Simulation summary

crystal	space group	case	functional	remark	result	experimental value
B1 ScN(0 0 1) slab	-	6.8 Å film	HSE03	-	electron affinity χ 2.93 eV	-
LuNbO4(1 1 0) slab	I4_1/amd, No. 141	10.1 Å film	HSE06@PBE	-	calculated bandgap energy 5.78 eV	-
Ga4C3	R-3m	(11-20) surface, 6.7 Å film	GGA-PBEsol	-	E_surf 1.40 J m-2	-
ZrTiO4(0 1 0) slab	P2_12_12, No. 18	10.3 Å film	rigid-ion Morse (force field)	-	E_surf 1.93 J m-2	-
wurtzite SiGe(10-10) slab	P6_3mc, No. 186	13.6 Å film, hydrogen-capped	GGA-PBEsol	-	electron affinity χ 3.69 eV	-
CuAl5	P2/m, No. 10	-	PET-MAD-S 1.6 (machine-learned potential)	without LO-TO splitting	ω_max(Γ) 377 1/cm	-
LiFeAs	-	thin (100)-oriented layer, about 8 Å thick, with Cd for the outermost Li	GGA-PBEsol	-	calculated bandgap energy 0.00 eV	-
Hf2N2O	C2/m, No. 12	-	optB88-vdW	doubtful: it includes the strain energy of another functional's geometry	E_f -2.59 eV/atom	-
Tl3AsSeS2	Cm	-	r²SCAN	-	V/N 28.6 Å³/atom	-
Ta3Nb3C2N4	C2, No. 5	-	BLYP	doubtful: it includes the strain energy of another functional's geometry	E_f -0.99 eV/atom	-
AsSbSTe2(0 1 0) slab	C2/m, No. 12	8.1 Å film	GGA-PBE	-	IP 4.86 eV	-
MgZn4O5	R3m, No. 160	neutral O vacancy defect (Vac_O) (site 4 of 5), 30-atom cell	r²SCAN	-	calculated largest energy gap near the Fermi level 1.739 eV; calculated electronic gap between occupied and empty levels 1.739 eV	Zn0.8Mg0.2O (alloy, wurtzite, P63mc): optical gap = 3.75 eV (film, 300 K, nominal composition, Mg fraction 0.1725 by EDX, Tauc plot of absorption)
MnCr2S4	Fd-3m, No. 227	neutral Cr vacancy defect (Vac_Cr), 28-atom cell, from the pure elements	PET-OMat-S (machine-learned potential)	-	defect formation enthalpy ΔHf 2.73 eV	-
InGaSeTe	P3m1	sheet, 2 layers	HSE06@PBE	-	calculated bandgap energy 1.11 eV	-
AlN(0 0 1) slab	Fm-3m, No. 225	14.2 Å film	LDA	doubtful: it includes the strain energy of another functional's geometry	E_surf 1.71 J m-2	-
Ga2NAs	Cm	neutral As vacancy (site 1 of 4), 32-atom cell, from the pure elements	r²SCAN	-	defect formation enthalpy ΔHf 2.22 eV	-
Nb6O3SiC2	C2, No. 5	-	GGA-PBEsol	-	E_f -0.97 eV/atom	-
MnTaO4	C2/m, No. 12	-	PET-OMat-S (machine-learned potential)	-	θD from elastic constants 427.4 K	-
ZrO2	P42/nmc	-	HSE06@PBE	-	calculated largest energy gap near the Fermi level 6.089 eV; calculated electronic gap between occupied and empty levels 6.089 eV	band gap = 5.8 eV (tetragonal)
CoP2(0 1 0) slab	P2_1/c, No. 14	11.1 Å film	GGA-PBEsol	-	electron affinity χ 4.89 eV	-
MoAlB MAB phase(0 0 1) slab	-	6.2 Å film	r²SCAN	doubtful: it includes the strain energy of another functional's geometry	E_surf 2.95 J m-2	-
2H-WS2	P6_3/mmc, No. 194	substitutional Br impurity at the S site (Br_S), 1 in 16	GGA-PBE	-	calculated largest energy gap near the Fermi level 0.669 eV; calculated electronic gap between occupied and empty levels 0.000 eV	undoped WS2 (2H, P63/mmc): band gap = 1.35 eV (single crystal, 300 K, indirect, optical absorption)
Ta2TiC3	Immm	(010) surface, 8.9 Å film	GGA-PBE	-	average nearest-neighbor distance 2.133 Å; z_max − z_min of the slab's atomic positions 6.779 Å; shortest interatomic contact 2.050 Å	-
Hf2SeSTe2	-	2D sheet	rSCAN	doubtful: it includes the strain energy of another functional's geometry	alloy formation energy referenced to the corresponding HfSeTe and HfSTe sheets -1.422 meV per atom	-